DFT results

Sc₂GeTe (R-3m); DFT-PBEsol; density of states within about 0.4 eV of the Fermi energy 0.252 states/eV per atom
HfZrB (P2/m), 1/1 superlattice; DFT-r2SCAN; E_form -0.51 eV/atom
Mg₂CoCd₃ (R-3m); DFT-r2SCAN (remark: doubtful); mean atomic volume 19.8 Å³/atom
SrHgBi (P63mc); DFT (LDA); density of states within about 0.4 eV of the Fermi energy 0.478 states/eV per atom